Computed values

LAK on r2SCAN geometries run on amorphous indium gallium oxide with an atomic In:Ga ratio of 1:5, O atom (bonded to 3 Ga; 3.05 Å from the defect) at interstitial H (charge -1; as H on metal; nearest metals Ga at 1.5 Å, Ga at 2.3 Å, Ga at 2.9 Å, Ga at 3.3 Å and In at 3.4 Å) (remark: such values missed their lab check; a learned potential made the glass; usually not the lowest form at this charge) finished: quadrupole coupling C_Q of ¹⁷O = 4.26 MHz
DFT-r2SCAN run on amorphous indium gallium zinc oxide with an atomic ratio of In:Ga:Zn = 2:1:3, O atom (bonded to 1 In and 3 Ga; to 1 In and 2 Ga without the defect; 3.89 Å from the defect) at an O vacancy (charge 0; the missing O was bonded to 2 In and 1 Zn; nearest metals Zn at 1.3 Å, In at 2.1 Å, In at 2.2 Å, Ga at 2.9 Å and Ga at 3.0 Å) (remark: such values missed their lab check; a learned potential made the glass) finished: quadrupole coupling C_Q of ¹⁷O = 2.79 MHz, field-gradient asymmetry η = 0.42
r2SCAN with semicore states run on amorphous indium gallium oxide with an atomic In:Ga ratio of 1:1, O atom (bonded to 3 Ga at 1.86 to 2.02 Å), quenched structure 5, no defects (remark: such values missed their lab check; a learned potential made the glass) finished: quadrupole coupling C_Q of ¹⁷O = 4.58 MHz
HSE06 on r2SCAN geometries run on amorphous In-Zn oxide (In:Zn = 1:2), O atom (bonded to 1 In and 3 Zn; to 4 Zn without the defect; 2.73 Å from the defect) at an O vacancy (charge +2; the missing O was bonded to 3 In and 1 Zn; nearest metals In at 2.2 Å, Zn at 2.2 Å, In at 2.5 Å, In at 2.5 Å and Zn at 3.2 Å) (remark: such values missed their lab check; a learned potential made the glass; includes a lasting rearrangement of the glass) finished: quadrupole coupling C_Q of ¹⁷O = 2.84 MHz
HSE06 on r2SCAN geometries run on InGaZnO4 with an amorphous structure, O atom (bonded to 1 Ga and 2 Zn; 2.66 Å from the defect) at an O vacancy holding one H (charge -1; as H on metal; the missing O was bonded to 1 In, 1 Ga and 1 Zn; nearest metals Zn at 1.7 Å, In at 1.9 Å, Ga at 2.3 Å, Ga at 2.6 Å and Ga at 3.1 Å) (remark: such values missed their lab check; a learned potential made the glass; it may ionize in a larger cell; metals trap two of the electrons, and in HSE06 such forms are almost never as stable as charge +1) finished: quadrupole coupling C_Q of ¹⁷O = 4.63 MHz
LAK on r2SCAN geometries run on amorphous indium zinc oxide with an atomic In:Zn ratio of 2:1, O atom (bonded to 2 In and 2 Zn at 1.95 to 2.14 Å), quenched structure 8, no defects (remark: such values missed their lab check; a learned potential made the glass) finished: quadrupole coupling C_Q of ¹⁷O = 1.32 MHz
LAK on r2SCAN geometries run on amorphous indium gallium zinc oxide with an atomic ratio of In:Ga:Zn = 1:4:1, O atom (bonded to 3 Ga; 3.46 Å from the defect) at an O vacancy (charge +2; the missing O was bonded to 2 Ga and 1 Zn; nearest metals Ga at 1.6 Å, Ga at 2.4 Å, Zn at 2.7 Å, Ga at 3.0 Å and Ga at 3.5 Å) (remark: such values missed their lab check; a learned potential made the glass; includes a lasting rearrangement of the glass) finished: quadrupole coupling C_Q of ¹⁷O = 5.65 MHz
LAK on r2SCAN geometries run on amorphous In-Ga-Zn oxide (In:Ga:Zn = 2:3:1), O atom (bonded to 1 In and 2 Ga; 3.94 Å from the defect) at an O vacancy with one H 6.0 Å away (charge -1; as H on metal; the missing O was bonded to 1 In and 2 Ga; the metals nearest to the vacant site are In at 2.0 Å, Zn at 2.3 Å, Ga at 2.5 Å, Ga at 3.0 Å and In at 3.1 Å) (remark: such values missed their lab check; a learned potential made the glass; it may ionize in a larger cell; metals trap two of the electrons, and in HSE06 such forms are almost never as stable as charge +1) finished: quadrupole coupling C_Q of ¹⁷O = 5.08 MHz
HSE06 on r2SCAN geometries run on amorphous indium gallium zinc oxide with an atomic ratio of In:Ga:Zn = 3:1:1, O atom (bonded to 2 In and 1 Ga; 3.73 Å from the defect) at an O vacancy (charge +2; the missing O was bonded to 2 In and 1 Ga; nearest metals Ga at 1.7 Å, In at 2.1 Å, In at 2.3 Å, In at 3.2 Å and Ga at 3.3 Å) (remark: such values missed their lab check; a learned potential made the glass) finished: quadrupole coupling C_Q of ¹⁷O = 6.03 MHz
LAK on r2SCAN geometries run on amorphous gallium zinc oxide with an atomic Ga:Zn ratio of 1:2, O atom (bonded to 1 Ga and 2 Zn at 1.82 to 1.94 Å), quenched structure 3, no defects (remark: such values missed their lab check; a learned potential made the glass) finished: quadrupole coupling C_Q of ¹⁷O = 2.96 MHz
LAK on r2SCAN geometries run on amorphous In-Ga-Zn oxide (In:Ga:Zn = 4:2:3), O atom (bonded to 1 In and 2 Zn; to 1 In, 1 Ga and 2 Zn without the defect; 2.81 Å from the defect) at an O vacancy holding one H (charge -1; as H on metal; the missing O was bonded to 1 In, 1 Ga and 1 Zn; nearest metals Ga at 1.8 Å, Zn at 2.5 Å, In at 2.6 Å, Zn at 3.0 Å and In at 3.5 Å) (remark: such values missed their lab check; a learned potential made the glass; it may ionize in a larger cell; metals trap two of the electrons, and in HSE06 such forms are almost never as stable as charge +1) finished: quadrupole coupling C_Q of ¹⁷O = 3.54 MHz
DFT-r2SCAN run on amorphous In-Ga-Zn oxide (In:Ga:Zn = 3:2:1), O atom (bonded to 2 In and 1 Ga; 3.22 Å from the defect) at interstitial H (charge -1; as H on metal; nearest metals In at 1.8 Å, In at 2.2 Å, Ga at 3.0 Å, Zn at 3.6 Å and In at 3.7 Å) (remark: such values missed their lab check; a learned potential made the glass; usually not the lowest form at this charge; includes a lasting rearrangement of the glass) finished: quadrupole coupling C_Q of ¹⁷O = 5.24 MHz, field-gradient asymmetry η = 0.20